First-principles data

DFT (r2SCAN) predicts that Na3Er(PO4)2 (space group C2/m) has an electron effective mass m* of 0.50 m0.
DFT (r2SCAN) predicts that intermetallic YCd$_3$ (space group No. 225) has a Re ε$_r$ at 633 nm wavelength of -4.2 and an optical dielectric constant (imaginary part, 633 nm) of 28.
DFT (r2SCAN) predicts that CuAu8Si2 (space group Immm) has a bulk resistivity times mean free path along the axis where the product is largest of 16.2 ×10⁻¹⁶ Ω m².
DFT (r2SCAN) predicts that intermetallic Y$_4$Zr (space group No. 87) has a net spin moment of 0.03 μ_B/atom.
hybrid DFT (HSE06) gives the indium plutonium chloride InPuCl$_5$ (space group No. 15) a calculated band gap of 1.36 eV.
DFT (r2SCAN) predicts that B$_8$O (space group No. 6) has an elastic tensor component C$_{46}$ of 11.5 GPa.
r²SCAN+rVV10 predicts that antiferroelectric NH$_4$H$_2$PO$_4$ has an electron occupation of the 2p subshell per oxygen atom of 5.0 and a DOS-weighted average of E − E$_{VBM}$ over occupied O 2p states of -2.61 eV.
DFT (r2SCAN) predicts that intermetallic HfZrGa$_2$ (space group No. 109) has an unsigned quadrupole coupling constant (QCC) of Zr of 7.98 MHz and a highest Zr NQR frequency of 2.34 MHz.
r²SCAN+rVV10 predicts that C4H16Cl2N8NiS4 (space group I4) has an electron effective mass m* of 43.00 m0.
DFT (r2SCAN) predicts that the magnesium iridium boride MgIr$_3$B$_4$ (space group No. 63) has an unscreened plasma frequency of 3.57 eV, a root-mean-square Fermi velocity of 5.58 ×10⁵ m/s, a ρλ of 22.5 ×10⁻¹⁶ Ω m², an ω$_p$,min of 3.07 eV, a largest principal plasma frequency of 4.34 eV and a best-axis ρλ of 15.4 ×10⁻¹⁶ Ω m².
DFT (r2SCAN) gives intermetallic Hf$_2$Co$_3$Al (space group No. 194) a bulk modulus B of 157 GPa.
DFT (r2SCAN) gives KBCF$_6$ (space group No. 14) a principal EFG component V$_{zz}$ at the K site of 0.74 ×10²¹ V/m², a (V$_{xx}$ − V$_{yy}$)/V$_{zz}$ at the K site of 0.84, an unsigned quadrupole coupling constant (QCC) of K of 1.08 MHz, a highest K NQR frequency of 0.601 MHz, a principal EFG component V$_{zz}$ at the B site of -1.12 ×10²¹ V/m² and a (V$_{xx}$ − V$_{yy}$)/V$_{zz}$ at the B site of 0.05.
hybrid DFT (HSE06) predicts that the thallium strontium manganese chloride Tl$_2$SrMnCl$_6$ (space group No. 148) has a maximum absolute local magnetic moment on Mn (atomic-sphere integration) of 4.49 μB.
DFT (r2SCAN) gives intermetallic TaNi$_4$Pt (space group No. 216) a net spin moment of 0.14 μ_B/atom.
DFT (r2SCAN) gives Sc4SeS5 (space group C2/m) a bulk modulus B of 57 GPa.
DFT (r2SCAN) predicts that intermetallic MoGa$_5$ (space group No. 167) has a molybdenum 4d density of states at the Fermi energy per eV per molybdenum atom of 0.49, a gallium 4s density of states at the Fermi energy per eV per gallium atom of 0.053 and a gallium 4p density of states at the Fermi energy per eV per gallium atom of 0.099.